First-principles data

Al_Si at the ZrSi2(010)/Si(001) interface, 1.69×10¹⁴ per cm² | hybrid DFT (HSE06) (remark: the contact is strongly strained; an idealized interface; the same calculation in r2SCAN failed its lab check) | energy change on moving the impurity from bulk silicon to the interface: -1.42 eV | bulk-to-interface segregation energy ΔE_seg (ZrSi2 bulk reference): 0.04 eV | partition energy in ZrSi2 relative to Si: -1.46 eV
gold contact on GaAs, Au(001)/GaAs(001), with sulfur on the arsenic site at the interface, 1.56×10¹⁴ per cm² | DFT (r2SCAN) (remark: the reference site may not be converged; a lone dopant may differ; an idealized interface; this method failed its lab check on Si and Ge) | bulk-to-interface segregation energy ΔE_seg (GaAs bulk reference): -0.92 eV
Bi_(Ge,Si) at the NiSi0.5Ge0.5(010)/Si0.5Ge0.5(001) interface, 0.81×10¹⁴ per cm² | DFT (r2SCAN) (remark: the reference site may not be converged; an idealized interface; this method failed its lab check) | bulk-to-interface segregation energy ΔE_seg (Si0.5Ge0.5 bulk reference): -0.89 eV | bulk-to-interface segregation energy ΔE_seg (NiSi0.5Ge0.5 bulk reference): -1.11 eV
Be substituting for Ga or In at the In0.25Ga0.75As/GaAs(001) interface, 1.56×10¹⁴ per cm² | hybrid DFT (HSE06) | bulk-to-interface segregation energy ΔE_seg (GaAs bulk reference): -0.09 eV | bulk-to-interface segregation energy ΔE_seg (In0.25Ga0.75As bulk reference): 0.00 eV | impurity energy difference (In0.25Ga0.75As bulk minus GaAs bulk): -0.09 eV
In0.25Ga0.75N/GaN(0001) heterostructure with an interfacial N atom replaced by P, 0.71×10¹⁴ per cm² | DFT (r2SCAN) | bulk-to-interface segregation energy ΔE_seg (GaN bulk reference): -0.48 eV | bulk-to-interface segregation energy ΔE_seg (In0.25Ga0.75N bulk reference): -0.09 eV | change in the band discontinuities ΔE_v and ΔE_c (In0.25Ga0.75N minus GaN): -0.04 eV
C49-TiSi2(010) contact on Si0.5Ge0.5(001) with In at the Ge or Si site of the interface, 1.62×10¹⁴ per cm² | hybrid DFT (HSE06) (remark: a nearly equal site gives another shift; an idealized interface; the same calculation in r2SCAN failed its lab check) | bulk-to-interface segregation energy ΔE_seg (Si0.5Ge0.5 bulk reference): -1.09 eV | impurity segregation energy at the interface with respect to the C49-TiSi2 bulk: -1.38 eV | difference in impurity formation energy, bulk C49-TiSi2 minus bulk Si0.5Ge0.5: 0.30 eV | electron Schottky barrier height shift, doped minus undoped: 0.27 eV
S in place of Si at the interface of MoSi2(001) on Si(110), 0.8×10¹⁴ per cm² | DFT (r2SCAN) (remark: the contact is strongly strained; the reference site may not be converged; an idealized interface; this method failed its lab check) | energy change on moving the impurity from bulk silicon to the interface: -1.92 eV | bulk-to-interface segregation energy ΔE_seg (MoSi2 bulk reference): -1.64 eV
N in place of Si at the interface of C49-TiSi2(131) on Si(111), 1.3×10¹⁴ per cm² | hybrid DFT (HSE06) (remark: another sort of site lies lower; a nearly equal site gives another shift; the reference site may not be converged; this method puts another site lower; an idealized interface; the same calculation in r2SCAN failed its lab check) | energy change on moving the impurity from bulk silicon to the interface: -1.56 eV | impurity segregation energy at the interface with respect to the C49-TiSi2 bulk: -1.50 eV | partition energy, bulk C49-TiSi2 minus bulk Si: -0.06 eV
TiSi(111)/Si(001) interface with interstitial H, 1.12×10¹⁴ per cm² | hybrid DFT (HSE06) (remark: an idealized interface; the same calculation in r2SCAN failed its lab check) | energy change on moving the impurity from bulk silicon to the interface: -2.11 eV | bulk-to-interface segregation energy ΔE_seg (TiSi bulk reference): -0.53 eV | partition energy in TiSi relative to Si: -1.58 eV | electron Schottky barrier height shift, doped minus undoped: -0.07 eV
SiO2/Si(001):B_Si, interface site, rough model, 1.69×10¹⁴ per cm² | DFT (r2SCAN) (remark: a nearly equal site gives another shift; an idealized interface; this method failed its lab check) | energy change on moving the impurity from bulk silicon to the interface: -0.02 eV
C_Si at the 7-fold CoSi2/Si(001) interface, 1.69×10¹⁴ per cm² | hybrid DFT (HSE06) (remark: another sort of site lies lower; the contact is strongly strained; an idealized interface; the same calculation in r2SCAN failed its lab check) | energy change on moving the impurity from bulk silicon to the interface: 0.06 eV | bulk-to-interface segregation energy ΔE_seg (CoSi2 bulk reference): -2.17 eV | partition energy in CoSi2 relative to Si: 2.23 eV
Sb in place of Ge or Si at the interface of C49-TiSi2(010) on Si0.5Ge0.5(001), 1.62×10¹⁴ per cm² | DFT (r2SCAN) (remark: the reference site may not be converged; a lone dopant may differ; an idealized interface; this method failed its lab check) | bulk-to-interface segregation energy ΔE_seg (Si0.5Ge0.5 bulk reference): -1.26 eV | impurity segregation energy at the interface with respect to the C49-TiSi2 bulk: -1.88 eV | difference in impurity formation energy, bulk C49-TiSi2 minus bulk Si0.5Ge0.5: 0.62 eV
H as an interstitial at the interface of Al(001) on GaAs(001), ending in As, 1.56×10¹⁴ per cm² | hybrid DFT (HSE06) (remark: an idealized interface; the same calculation in r2SCAN failed its lab check on Si and Ge) | bulk-to-interface segregation energy ΔE_seg (GaAs bulk reference): -1.88 eV | energy change on moving the impurity from bulk aluminum to the interface: -0.62 eV | partitioning energy (bulk Al minus bulk GaAs): -1.26 eV | electron Schottky barrier height shift, doped minus undoped: 0.01 eV
SiO2/4H-SiC(0001) interface with Hf on the Si site, 0.58×10¹⁴ per cm² | DFT (r2SCAN) (remark: a nearly equal site gives another shift; an idealized interface; this method failed its lab check) | interface segregation energy relative to bulk 4H-SiC: -3.24 eV
S_Si at the Ti5Si3(0001)/Si(111) interface, 1.95×10¹⁴ per cm² | hybrid DFT (HSE06) (remark: another sort of site lies lower; the contact is strongly strained; a lone dopant may differ; an idealized interface; the same calculation in r2SCAN failed its lab check) | bulk-to-interface segregation energy ΔE_seg (Ti5Si3 bulk reference): -1.57 eV
H interstitial at the Pt(311)/GaN(10-10) interface, 0.67×10¹⁴ per cm² | DFT (r2SCAN) (remark: the contact is strongly strained; the reference site may not be converged; an idealized interface; this method failed its lab check on Si and Ge) | bulk-to-interface segregation energy ΔE_seg (GaN bulk reference): -2.60 eV | energy change on moving the impurity from bulk platinum to the interface: -1.69 eV